Simulation summary

[RPBE] hexagonal WSi (P-6m2): electronic density of states near the Fermi level (within about 0.2 eV) = 0.332 states/eV per atom, Fermi velocity averaged over the Fermi surface = 4.831 10⁵ m/s